Relaxed structures from a DFT study of interstitial H in amorphous In-Si-Zn oxide (In:Si:Zn = 3:1:2)

They can include metastable forms and reference structures, such as a clean host or a free molecule. Learned potentials proposed many of the starting structures, and made any amorphous part.

A periodic cell (HIn30O85Si10Zn20, charge +1), relaxed in r2SCAN:
146
Lattice="12.1885 0 0 0 12.1885 0 0 0 12.1885" pbc="T T T"
O 2.509 11.22 0.032
O 0.004 1.397 0.139
O 6.405 5.832 0.145
Si 3.369 0.366 0.267
In 3.246 9.226 0.251
O 5.383 3.253 0.363
O 3.841 6.968 0.452
O 7.152 11.189 1.072
O 2.455 3.85 1.156
In 2.071 6.08 1.199
O 11.391 3.449 1.285
O 10.347 6.801 1.252
O 1.493 8.22 1.25
Zn 9.221 11.11 1.281
Zn 1.112 2.384 1.402
In 11.569 8.727 1.505
O 11.895 10.98 1.526
O 6.86 7.958 1.612
O 3.465 0.893 1.828
In 5.241 6.611 1.947
In 9.795 4.56 1.988
Zn 6.778 0.574 2.186
In 4.233 2.976 2.189
In 6.064 9.812 2.249
Zn 8.639 7.554 2.315
O 9.609 9.342 2.287
O 3.953 9.767 2.278
O 8.843 0.377 2.543
O 0.786 1.046 2.797
O 8.599 3.017 2.823
H 0.393 4.878 2.778
O 5.978 2.103 2.918
O 0.929 5.672 2.9
Si 0.324 11.67 2.858
O 5.193 4.878 3.029
O 8.366 5.708 3.045
In 2.113 8.777 3.193
O 1.677 10.842 3.25
O 3.434 7.022 3.304
In 3.627 11.636 3.437
Si 9.087 1.609 3.523
O 12.049 8.293 3.635
O 5.748 11.53 3.578
In 6.9 3.866 3.706
O 10.61 1.95 3.961
O 3.177 3.203 3.984
O 10.854 4.682 4.005
O 11.455 11.388 4.087
Zn 1.74 1.907 4.242
O 6.204 8.687 4.17
In 10.236 9.621 4.289
O 8.736 7.928 4.729
Zn 4.486 8.023 4.733
Si 11.068 3.24 4.818
In 0.345 6.51 4.805
O 8.195 1.395 4.882
In 3.73 4.966 4.947
O 3.001 0.656 5.03
In 9.252 5.901 4.975
O 3.085 9.377 5.022
O 8.108 10.328 4.996
O 0.44 3.032 5.146
Si 7.445 8.852 5.217
In 6.778 12.031 5.355
O 5.705 3.458 5.466
Zn 4.363 2.035 5.709
O 7.688 4.832 5.678
O 1.803 5.51 5.938
O 4.7 6.547 5.862
Zn 11.996 11.501 5.96
O 10.117 3.398 6.121
O 10.878 6.395 6.235
O 1.021 8.138 6.23
O 10.736 9.807 6.295
Si 2.181 9.293 6.39
O 5.104 0.395 6.6
Si 6.728 3.951 6.682
O 6.907 8.558 6.739
O 1.461 10.74 6.671
O 3.494 3.553 6.76
Zn 2.928 0.049 6.932
In 1.452 3.496 6.944
O 10.83 0.484 6.95
In 9.025 1.698 6.95
Zn 9.596 11.081 7.218
O 7.806 12.026 7.191
O 7.324 2.7 7.459
Zn 10.572 4.778 7.497
Zn 2.189 6.745 7.534
In 11.326 8.131 7.53
O 1.524 1.464 7.594
O 3.16 8.785 7.575
In 5.476 6.927 7.712
O 5.999 4.871 7.805
O 12.026 3.733 8.171
Zn 6.08 0.237 8.298
Zn 11.71 1.527 8.479
O 0.559 6.658 8.648
O 9.443 8.255 8.583
In 7.507 9.479 8.642
In 4.203 4.041 8.688
O 3.695 6.207 8.661
O 9.227 5.016 8.803
O 2.871 11.538 8.844
Zn 0.981 10.899 8.862
O 9.714 1.924 8.999
O 12.066 9.367 9.074
Zn 3.802 9.842 9.142
O 5.682 10.527 9.103
O 9.243 10.875 9.07
O 4.536 1.97 9.223
Zn 8.538 6.677 9.233
O 6.675 7.471 9.342
In 2.342 1.311 9.567
O 2.223 3.574 9.638
O 0.32 0.241 9.867
In 0.423 4.846 9.91
O 7.099 0.501 10.2
In 9.209 0.399 10.334
In 9.13 3.589 10.286
In 0.72 7.876 10.438
In 10.008 9.434 10.425
O 2.778 8.602 10.458
Zn 3.511 6.644 10.598
O 6.986 3.689 10.655
O 4.549 4.784 10.734
O 11.374 3.426 10.778
O 7.826 9.561 10.818
In 5.736 1.885 10.888
O 11.306 6.31 10.911
O 8.916 7.297 11.203
In 6.304 10.945 11.233
O 1.728 5.947 11.275
Zn 2.893 3.721 11.465
O 2.78 1.639 11.614
Si 5.921 4.496 11.6
In 6.835 7.827 11.56
O 11.622 8.997 11.66
O 10.05 11.275 11.707
O 9.554 2.022 11.825
Zn 12.052 11.726 11.798
O 4.922 0.221 11.934
Si 10.029 6.322 11.876
O 5.3 9.271 11.98
Si 11.091 2.55 12.111
O 9.32 4.867 12.093

A periodic cell (HIn30O85Si10Zn20, charge +1), relaxed in HSE06:
146
Lattice="12.1885 0 0 0 12.1885 0 0 0 12.1885" pbc="T T T"
O 2.57 11.202 0.041
O 12.175 1.421 0.13
O 6.383 5.828 0.148
In 3.257 9.21 0.248
Si 3.401 0.36 0.266
O 5.319 3.257 0.326
O 3.814 6.955 0.466
O 2.444 3.856 1.146
O 7.133 11.156 1.093
In 2.041 6.076 1.174
O 10.351 6.802 1.244
O 11.374 3.458 1.276
O 1.497 8.226 1.262
Zn 9.203 11.105 1.284
Zn 1.088 2.395 1.399
In 11.578 8.729 1.506
O 11.925 10.976 1.514
O 6.829 7.961 1.624
O 3.495 0.896 1.821
In 5.214 6.615 1.948
In 9.793 4.567 1.989
Zn 6.774 0.577 2.185
In 4.23 2.996 2.189
Zn 8.632 7.559 2.296
O 9.624 9.343 2.295
O 3.98 9.779 2.272
In 6.075 9.81 2.308
O 8.832 0.414 2.51
O 0.808 1.036 2.793
O 8.6 3.043 2.849
H 0.401 4.909 2.803
Si 0.347 11.662 2.85
O 5.984 2.134 2.876
O 0.937 5.7 2.902
O 5.202 4.888 3.025
O 8.392 5.724 3.046
In 2.144 8.783 3.182
O 1.702 10.842 3.243
O 3.47 7.055 3.312
In 3.636 11.654 3.421
Si 9.084 1.622 3.515
O 12.054 8.294 3.633
O 5.75 11.546 3.594
In 6.89 3.872 3.702
O 10.61 1.951 3.949
O 3.168 3.24 3.963
O 10.863 4.678 4.004
O 11.475 11.367 4.069
Zn 1.762 1.916 4.235
O 6.213 8.7 4.205
In 10.258 9.598 4.29
O 8.744 7.932 4.743
Si 11.071 3.238 4.809
In 0.347 6.529 4.811
Zn 4.494 8.025 4.762
O 8.205 1.383 4.87
O 3.031 0.668 5.024
In 3.726 4.967 4.963
In 9.254 5.904 4.969
O 3.067 9.36 5.029
O 8.115 10.33 5.008
O 0.439 3.017 5.144
Si 7.463 8.855 5.239
In 6.797 12.032 5.356
O 5.715 3.449 5.463
O 7.686 4.842 5.666
Zn 4.385 2.028 5.751
O 1.799 5.518 5.93
O 4.702 6.535 5.877
Zn 11.978 11.494 5.948
O 10.128 3.39 6.114
O 10.873 6.4 6.224
O 0.999 8.145 6.235
O 10.728 9.798 6.294
Si 2.16 9.294 6.39
O 5.134 0.384 6.605
Si 6.738 3.951 6.671
O 1.45 10.744 6.663
O 3.481 3.558 6.757
O 6.93 8.553 6.756
Zn 2.908 0.047 6.925
In 9.039 1.699 6.944
In 1.443 3.496 6.931
O 10.83 0.477 6.959
Zn 9.597 11.076 7.23
O 7.832 12.046 7.176
O 7.357 2.716 7.441
Zn 10.573 4.774 7.493
Zn 2.18 6.757 7.539
In 11.323 8.134 7.539
O 1.535 1.48 7.604
O 3.129 8.791 7.578
In 5.49 6.891 7.719
O 5.991 4.847 7.798
O 12.043 3.752 8.169
Zn 6.124 0.153 8.284
Zn 11.711 1.522 8.486
O 3.697 6.21 8.65
O 9.458 8.248 8.606
In 4.178 4.052 8.685
O 0.549 6.667 8.651
In 7.505 9.429 8.673
O 9.226 5 8.803
O 2.872 11.544 8.839
Zn 0.983 10.902 8.869
O 9.708 1.912 9.003
O 12.06 9.372 9.08
Zn 3.792 9.84 9.143
O 5.698 10.496 9.106
O 9.21 10.857 9.076
O 4.501 2.014 9.248
Zn 8.561 6.666 9.256
O 6.68 7.448 9.338
In 2.347 1.314 9.566
O 2.214 3.585 9.664
O 0.33 0.249 9.868
In 0.424 4.85 9.914
O 7.09 0.478 10.205
In 9.19 0.394 10.322
In 9.13 3.588 10.284
In 0.7 7.879 10.435
In 10 9.439 10.43
O 2.751 8.602 10.465
Zn 3.484 6.646 10.593
O 6.984 3.678 10.68
O 4.553 4.809 10.711
O 11.362 3.441 10.771
O 7.825 9.542 10.837
In 5.744 1.884 10.86
O 11.281 6.304 10.892
O 8.892 7.272 11.218
In 6.301 10.924 11.248
O 1.691 5.983 11.271
Zn 2.942 3.675 11.472
O 2.779 1.61 11.611
Si 5.903 4.498 11.593
In 6.825 7.812 11.567
O 11.586 8.963 11.663
O 10.033 11.284 11.701
O 9.547 2.028 11.805
Zn 12.02 11.76 11.798
O 4.951 0.235 11.928
Si 10.025 6.316 11.877
O 5.282 9.234 11.906
Si 11.073 2.569 12.101
O 9.325 4.86 12.102

A periodic cell (HIn30O85Si10Zn20, charge +1), relaxed in r2SCAN:
146
Lattice="12.1885 0 0 0 12.1885 0 0 0 12.1885" pbc="T T T"
Si 3.113 0.339 0.071
In 3.18 9.166 0.215
O 5.424 3.211 0.368
O 3.695 6.834 0.367
O 7.056 11.111 1.08
O 2.31 3.739 1.168
In 1.985 5.915 1.213
O 1.432 8.089 1.246
O 11.362 3.218 1.259
Zn 9.118 11.014 1.31
Zn 1.026 2.192 1.369
O 10.349 6.699 1.391
O 6.881 7.973 1.427
O 3.246 0.976 1.6
In 11.517 8.604 1.595
O 4.13 10.428 1.59
In 5.262 6.609 1.714
O 11.726 10.824 1.793
In 9.883 4.518 2.009
In 4.112 2.954 2.099
Zn 6.715 0.484 2.233
Zn 8.563 7.548 2.321
In 5.953 9.699 2.295
O 9.569 9.28 2.385
O 8.779 0.349 2.549
O 8.557 3.002 2.711
O 0.783 0.89 2.805
O 4.237 8.077 2.802
O 5.843 2.05 2.92
O 5.02 4.903 2.854
Si 0.387 11.51 2.989
O 1.751 10.617 3.117
O 8.338 5.661 3.153
In 2.12 8.49 3.243
In 3.6 11.683 3.173
In 6.806 3.889 3.419
O 1.997 6.227 3.381
Si 9.04 1.618 3.483
O 5.726 11.465 3.621
O 12.022 8.175 3.713
O 10.567 2 3.893
O 11.009 4.73 3.932
O 3.234 3.105 4.024
O 6.492 8.735 4.159
Zn 1.678 1.839 4.261
O 11.635 11.32 4.302
In 10.37 9.585 4.368
Zn 4.74 8.109 4.68
O 2.978 0.532 4.83
O 8.153 1.435 4.848
Si 11.083 3.264 4.766
In 0.383 6.361 4.815
In 3.611 4.988 4.897
O 8.901 7.993 4.894
In 9.261 5.923 5.036
O 3.095 9.204 5.004
O 0.415 2.965 5.178
O 8.272 10.426 5.216
Si 7.609 8.93 5.31
O 6.224 4.112 5.355
In 6.763 12.036 5.354
Zn 4.262 2.016 5.535
O 4.509 6.619 5.771
O 10.019 3.524 5.979
O 1.728 5.337 6.075
O 10.955 6.379 6.248
Zn 12.089 11.505 6.186
O 1.176 8.027 6.444
O 10.821 9.848 6.399
O 5.041 0.467 6.498
Si 2.352 9.18 6.455
O 3.669 3.542 6.622
O 8.05 5.622 6.662
O 6.87 8.666 6.74
O 1.609 10.627 6.729
Zn 3.047 12.082 6.75
Si 6.924 4.41 6.797
O 10.775 0.567 6.929
In 8.915 1.799 6.92
In 1.548 3.395 6.994
O 7.705 0.027 7.231
Zn 9.526 11.156 7.159
O 1.776 1.34 7.307
O 7.443 3.075 7.492
Zn 10.531 4.784 7.477
Zn 2.009 6.57 7.612
In 11.305 8.141 7.56
O 3.512 8.834 7.562
In 5.199 7.144 7.672
O 5.894 5.098 7.852
O 11.974 3.64 8.102
Zn 5.947 0.3 8.292
Zn 11.489 1.716 8.427
In 4.272 4.034 8.596
Zn 8.36 6.546 8.6
O 9.417 8.202 8.582
In 7.485 9.512 8.634
O 3.561 6.203 8.679
O 0.402 6.635 8.752
O 2.883 11.461 8.929
O 9.561 1.91 9.015
O 5.702 10.621 9.037
Zn 1.076 10.832 8.953
O 9.232 10.859 9.027
O 4.687 1.904 9.103
O 9.555 5.138 9.078
O 12.022 9.427 9.135
O 6.673 7.471 9.198
In 2.541 1.327 9.287
O 2.242 3.526 9.289
Zn 3.896 9.819 9.268
O 0.381 0.526 9.59
In 0.25 4.808 9.884
In 9.06 3.574 10.31
In 9.124 0.33 10.357
O 7.06 0.442 10.383
H 0.255 0.775 10.54
In 0.594 7.913 10.488
O 2.589 8.534 10.466
In 9.921 9.384 10.462
O 6.941 3.639 10.582
Zn 3.386 6.56 10.596
O 4.473 4.622 10.686
O 11.38 3.276 10.762
O 7.769 9.59 10.783
In 5.671 1.814 10.927
O 11.431 6.334 11.174
Zn 2.687 3.714 11.332
O 1.735 5.529 11.276
In 6.173 10.872 11.277
O 2.632 1.667 11.388
O 9.029 7.453 11.385
In 6.876 7.775 11.376
Si 5.871 4.429 11.521
O 5.111 9.057 11.461
O 4.633 0.111 11.682
O 10.009 11.22 11.744
O 9.477 1.967 11.805
O 11.634 9.149 11.758
Si 10.028 6.335 11.957
Si 11.037 2.378 12.071
O 9.328 4.871 12.129
O 2.09 11.268 12.067
Zn 12.071 11.286 12.133
O 12.098 1.137 12.173
O 6.375 5.799 12.179

A periodic cell (HIn30O85Si10Zn20, charge +1), relaxed in HSE06:
146
Lattice="12.1885 0 0 0 12.1885 0 0 0 12.1885" pbc="T T T"
Si 3.127 0.34 0.062
In 3.178 9.17 0.202
O 5.404 3.211 0.343
O 3.686 6.829 0.375
O 7.045 11.087 1.095
O 2.318 3.737 1.176
In 1.991 5.908 1.214
O 11.357 3.22 1.258
O 1.429 8.08 1.255
Zn 9.096 11.011 1.316
Zn 1.018 2.19 1.368
O 10.354 6.708 1.388
O 6.862 7.97 1.432
O 3.259 0.978 1.588
In 11.525 8.601 1.591
O 4.126 10.393 1.605
In 5.252 6.608 1.709
O 11.763 10.805 1.792
In 9.891 4.524 2.017
In 4.12 2.966 2.096
Zn 6.719 0.485 2.236
Zn 8.562 7.553 2.305
In 5.946 9.694 2.311
O 9.585 9.282 2.388
O 8.775 0.378 2.532
O 8.566 3.023 2.733
O 0.796 0.875 2.805
O 5.048 4.902 2.831
O 4.233 8.05 2.819
O 5.851 2.071 2.894
Si 0.407 11.495 2.992
O 1.77 10.611 3.136
In 3.603 11.695 3.147
O 8.365 5.67 3.162
In 2.129 8.481 3.235
In 6.807 3.894 3.417
O 1.979 6.22 3.381
Si 9.043 1.63 3.483
O 5.721 11.478 3.618
O 12.019 8.166 3.712
O 10.57 2.005 3.895
O 11.013 4.727 3.943
O 3.24 3.132 4.014
O 6.475 8.761 4.178
Zn 1.686 1.851 4.251
O 11.641 11.297 4.29
In 10.379 9.567 4.364
Zn 4.733 8.099 4.694
O 2.998 0.548 4.8
O 8.163 1.427 4.845
Si 11.088 3.264 4.772
In 0.369 6.363 4.813
In 3.562 5.001 4.903
O 8.887 8.008 4.888
In 9.252 5.946 5.04
O 3.07 9.161 5.013
O 0.418 2.962 5.184
O 8.259 10.438 5.221
Si 7.604 8.946 5.317
In 6.767 12.044 5.346
O 6.271 4.088 5.355
Zn 4.264 2.033 5.529
O 4.522 6.593 5.77
O 10.036 3.508 5.992
O 1.705 5.342 6.076
O 10.945 6.391 6.242
Zn 12.067 11.485 6.176
O 10.802 9.837 6.392
O 5.046 0.47 6.473
O 1.157 8.033 6.471
Si 2.339 9.172 6.464
O 3.657 3.559 6.614
O 8.061 5.619 6.663
O 6.884 8.67 6.749
O 1.611 10.628 6.721
Zn 3.039 12.087 6.712
Si 6.946 4.402 6.796
O 10.773 0.558 6.944
In 8.921 1.796 6.921
In 1.546 3.397 7.004
O 7.704 0.049 7.22
Zn 9.516 11.157 7.169
O 1.81 1.353 7.304
O 7.474 3.082 7.501
Zn 10.534 4.781 7.478
Zn 1.994 6.571 7.624
In 11.3 8.151 7.567
O 3.503 8.83 7.563
In 5.2 7.106 7.673
O 5.9 5.077 7.843
O 11.989 3.653 8.118
Zn 5.94 0.302 8.267
Zn 11.484 1.725 8.438
In 4.273 4.028 8.585
Zn 8.371 6.547 8.611
O 9.43 8.202 8.603
In 7.47 9.497 8.646
O 3.561 6.198 8.671
O 0.394 6.639 8.771
O 2.887 11.466 8.928
O 9.561 1.903 9.025
O 5.721 10.635 9.038
Zn 1.077 10.85 8.95
O 9.198 10.848 9.035
O 4.709 1.902 9.102
O 9.553 5.125 9.082
O 12.024 9.438 9.128
O 6.663 7.466 9.192
Zn 3.913 9.838 9.242
In 2.566 1.326 9.274
O 2.265 3.513 9.273
O 0.399 0.54 9.584
In 0.238 4.824 9.9
In 9.063 3.573 10.316
In 9.115 0.33 10.355
O 7.071 0.437 10.443
H 0.278 0.791 10.528
In 0.567 7.938 10.482
O 2.559 8.511 10.487
In 9.893 9.382 10.472
O 6.951 3.636 10.594
Zn 3.356 6.55 10.596
O 4.48 4.62 10.663
O 11.38 3.291 10.768
O 7.753 9.57 10.787
In 5.681 1.813 10.924
O 11.428 6.348 11.178
Zn 2.699 3.701 11.327
O 1.729 5.494 11.289
In 6.177 10.868 11.289
O 2.645 1.657 11.371
O 9.012 7.441 11.393
In 6.858 7.77 11.375
O 5.1 9.064 11.437
Si 5.866 4.428 11.509
O 4.648 0.115 11.688
O 9.988 11.223 11.742
O 9.484 1.974 11.795
O 11.602 9.145 11.756
Si 10.027 6.339 11.962
Si 11.035 2.389 12.069
O 9.341 4.872 12.142
O 2.117 11.265 12.066
Zn 12.034 11.309 12.142
O 12.097 1.15 12.162
O 6.356 5.804 12.162

A periodic cell (HIn30O85Si10Zn20, charge +1), relaxed in r2SCAN:
146
Lattice="12.1885 0 0 0 12.1885 0 0 0 12.1885" pbc="T T T"
O 0.048 1.345 0.097
O 6.382 5.78 0.079
Si 3.339 0.294 0.225
In 3.222 9.166 0.252
O 5.467 3.163 0.408
O 3.745 6.891 0.457
O 7.168 11.11 1.078
O 11.364 3.373 1.239
O 2.389 3.734 1.177
In 1.951 5.96 1.203
O 1.466 8.153 1.241
Zn 9.267 11.085 1.24
O 10.285 6.743 1.278
Zn 0.988 2.373 1.49
In 11.558 8.715 1.487
O 11.828 10.969 1.492
O 6.877 7.929 1.561
O 3.405 0.831 1.78
In 5.253 6.59 1.853
In 9.827 4.557 1.983
In 4.166 2.888 2.147
Zn 6.766 0.508 2.18
O 3.974 9.768 2.2
Zn 8.624 7.541 2.33
O 9.593 9.33 2.269
In 6.075 9.763 2.273
O 8.848 0.366 2.483
O 8.571 2.994 2.694
O 0.801 0.967 2.808
Si 0.329 11.595 2.827
O 5.906 2.01 2.949
O 5.093 4.808 2.859
O 8.281 5.628 3.118
O 1.649 10.691 3.147
O 1.603 5.884 3.24
In 2.16 8.594 3.189
O 3.837 7.204 3.336
Si 9.1 1.618 3.434
In 3.582 11.558 3.395
In 6.833 3.837 3.485
O 11.973 8.223 3.579
O 5.738 11.486 3.572
O 10.62 2.023 3.84
O 10.91 4.762 3.93
O 3.254 3.187 4.051
O 11.461 11.357 4.062
Zn 1.749 1.877 4.246
O 6.296 8.756 4.189
In 10.319 9.554 4.263
In 3.406 5.286 4.552
Si 11.095 3.295 4.719
O 8.771 7.963 4.698
O 8.246 1.413 4.813
In 0.273 6.418 4.752
Zn 4.627 8.129 4.886
O 2.95 0.567 4.952
In 9.194 5.898 5.008
O 3.065 9.36 5.011
O 0.444 3.04 5.095
O 8.172 10.398 5.146
Si 7.519 8.905 5.247
In 6.772 12.101 5.306
O 6.068 3.674 5.411
Zn 4.428 2.295 5.501
O 4.516 6.558 5.918
Zn 11.979 11.496 5.933
O 10.074 3.478 5.979
O 1.742 5.487 6.003
O 0.946 8.133 6.137
O 10.862 6.38 6.218
Si 2.109 9.264 6.345
O 10.723 9.817 6.284
O 5.13 0.681 6.432
O 7.865 5.354 6.405
O 6.908 8.573 6.728
O 1.425 10.724 6.658
Zn 2.957 0.114 6.846
O 3.546 3.517 6.768
Si 6.845 4.157 6.775
O 10.815 0.49 6.894
In 9.094 1.757 6.859
In 1.506 3.476 6.899
Zn 9.476 11.118 7.075
O 7.738 0.061 7.183
O 1.527 1.424 7.529
O 7.413 2.816 7.492
Zn 10.572 4.777 7.454
Zn 2.206 6.708 7.53
In 11.323 8.121 7.473
O 3.031 8.719 7.563
In 5.438 6.845 7.715
O 5.919 4.816 7.928
Zn 6.209 1.256 7.98
O 12.016 3.664 8.087
Zn 11.696 1.542 8.438
H 5.404 11.032 8.522
O 0.544 6.612 8.649
O 9.464 8.177 8.561
In 7.552 9.371 8.603
In 4.14 4.004 8.698
O 3.668 6.192 8.745
Zn 0.938 10.895 8.73
O 2.917 11.51 8.758
O 9.421 4.987 8.934
O 9.186 10.813 8.943
O 9.692 1.888 8.954
O 12.049 9.341 9.049
Zn 8.531 6.582 9.145
O 5.544 10.241 9.064
O 4.721 1.945 9.15
Zn 3.541 9.703 9.191
O 6.707 7.4 9.289
In 2.296 1.24 9.516
O 2.191 3.465 9.582
O 0.317 0.206 9.795
In 0.365 4.785 9.849
In 9.171 0.334 10.244
O 7.087 0.416 10.28
In 9.113 3.512 10.306
In 0.653 7.823 10.417
In 10.016 9.405 10.352
O 2.671 8.51 10.497
O 6.979 3.614 10.635
O 11.378 3.344 10.733
Zn 3.474 6.541 10.664
O 7.812 9.517 10.746
O 4.5 4.631 10.778
In 5.706 1.781 10.956
O 11.352 6.259 11.001
O 8.928 7.259 11.173
O 1.725 5.708 11.295
In 6.322 10.875 11.272
O 2.901 1.584 11.501
Zn 2.763 3.69 11.451
In 6.85 7.762 11.498
Si 5.913 4.402 11.589
O 11.591 8.962 11.643
O 10.048 11.227 11.616
O 9.571 1.929 11.782
O 5.26 9.162 11.838
Zn 12.057 11.677 11.751
Si 10.009 6.278 11.875
O 4.911 0.092 11.974
Si 11.1 2.468 12.064
O 9.309 4.82 12.097
O 2.452 11.169 12.141

A periodic cell (HIn30O85Si10Zn20, charge +1), relaxed in HSE06:
146
Lattice="12.1885 0 0 0 12.1885 0 0 0 12.1885" pbc="T T T"
O 0.047 1.369 0.082
O 6.369 5.779 0.072
Si 3.377 0.29 0.223
In 3.238 9.155 0.249
O 5.449 3.162 0.385
O 3.738 6.888 0.465
O 7.168 11.069 1.118
O 11.363 3.382 1.236
O 2.402 3.728 1.182
In 1.957 5.957 1.205
O 1.474 8.155 1.248
Zn 9.258 11.077 1.248
O 10.292 6.743 1.27
Zn 0.982 2.373 1.482
In 11.572 8.713 1.481
O 11.854 10.961 1.477
O 6.857 7.928 1.573
O 3.421 0.837 1.774
In 5.247 6.588 1.845
In 9.839 4.566 1.99
In 4.176 2.899 2.143
Zn 6.769 0.506 2.184
O 3.988 9.764 2.205
Zn 8.626 7.542 2.302
O 9.617 9.324 2.276
In 6.075 9.755 2.319
O 8.847 0.401 2.453
O 8.58 3.02 2.717
O 0.809 0.958 2.8
O 5.111 4.813 2.84
Si 0.347 11.585 2.816
O 5.915 2.032 2.922
O 8.31 5.644 3.122
O 1.668 10.688 3.132
O 1.609 5.894 3.234
In 2.187 8.6 3.174
O 3.85 7.201 3.338
Si 9.102 1.631 3.43
In 3.584 11.576 3.377
In 6.835 3.846 3.473
O 11.977 8.207 3.573
O 5.731 11.498 3.579
O 10.621 2.027 3.84
O 10.914 4.759 3.941
O 3.263 3.209 4.046
O 11.477 11.328 4.042
Zn 1.757 1.884 4.235
O 6.298 8.776 4.224
In 10.349 9.52 4.259
In 3.396 5.307 4.54
Si 11.096 3.294 4.723
O 8.771 7.988 4.719
O 8.253 1.4 4.802
In 0.28 6.419 4.752
O 2.933 0.554 4.941
Zn 4.626 8.125 4.899
In 9.196 5.926 5.005
O 3.033 9.324 5.016
O 0.444 3.033 5.096
O 8.155 10.418 5.189
Si 7.523 8.922 5.277
In 6.771 12.114 5.305
O 6.079 3.692 5.393
Zn 4.43 2.327 5.493
O 4.515 6.552 5.924
Zn 11.95 11.484 5.92
O 10.089 3.462 5.989
O 1.745 5.487 5.989
O 10.862 6.387 6.21
O 0.92 8.126 6.154
Si 2.083 9.255 6.35
O 10.707 9.805 6.274
O 5.132 0.708 6.387
O 7.869 5.364 6.385
O 1.403 10.715 6.652
Zn 2.913 0.121 6.836
O 3.524 3.492 6.792
Si 6.854 4.171 6.753
O 6.915 8.576 6.75
O 10.793 0.475 6.892
In 9.092 1.756 6.854
In 1.496 3.477 6.894
Zn 9.443 11.111 7.063
O 7.722 0.1 7.183
O 1.502 1.433 7.546
O 7.428 2.836 7.462
Zn 10.568 4.775 7.456
Zn 2.197 6.707 7.534
In 11.307 8.126 7.475
O 3.004 8.725 7.569
In 5.431 6.818 7.723
Zn 6.193 1.303 7.926
O 5.913 4.803 7.905
O 12.034 3.692 8.092
Zn 11.685 1.541 8.423
O 9.467 8.176 8.578
In 7.533 9.348 8.63
H 5.423 11.04 8.551
In 4.141 3.989 8.7
O 3.667 6.178 8.739
O 0.549 6.614 8.668
Zn 0.921 10.895 8.723
O 2.893 11.521 8.754
O 9.402 4.974 8.927
O 9.15 10.802 8.937
O 9.689 1.884 8.953
O 12.031 9.34 9.049
O 5.544 10.243 9.08
O 4.771 1.959 9.153
Zn 8.54 6.582 9.167
Zn 3.537 9.713 9.19
O 6.694 7.389 9.288
In 2.255 1.231 9.531
O 2.2 3.446 9.597
O 0.3 0.203 9.795
In 0.382 4.788 9.859
In 9.172 0.331 10.229
In 9.124 3.516 10.306
In 10.007 9.412 10.344
O 7.119 0.388 10.369
In 0.635 7.834 10.41
O 2.65 8.507 10.504
O 6.993 3.614 10.649
O 11.382 3.361 10.73
Zn 3.449 6.534 10.659
O 4.509 4.636 10.762
O 7.814 9.494 10.76
In 5.74 1.777 10.949
O 11.35 6.258 10.993
O 8.909 7.227 11.181
O 1.723 5.689 11.314
In 6.34 10.858 11.316
O 2.915 1.557 11.488
Zn 2.791 3.672 11.458
In 6.844 7.75 11.5
Si 5.912 4.4 11.581
O 11.554 8.93 11.64
O 10.034 11.228 11.606
O 9.582 1.939 11.765
O 5.259 9.145 11.811
Zn 12.013 11.709 11.752
Si 10.014 6.272 11.874
O 4.953 0.11 11.996
Si 11.098 2.49 12.057
O 9.329 4.811 12.108
O 2.523 11.152 12.142
